Computed values

Si2CN4 (silicon carbodiimide nitride) in #41, Se on the N site, substitutional site 8b, coordination number 1 with C ligands, mean bond length at the site 1.21 Å
functional: r²SCAN
distance from the Se atom to its nearest neighbour, C (charge +1): 1.75 Å
displacement of the Se atom from the lattice site (charge +1): 0.92 Å
distance from the Se atom to its nearest neighbour, C (charge 0): 1.90 Å
displacement of the Se atom from the lattice site (charge 0): 0.82 Å
distance from the Se atom to its nearest neighbour, Si (charge -1): 2.15 Å
displacement of the Se atom from the lattice site (charge -1): 0.90 Å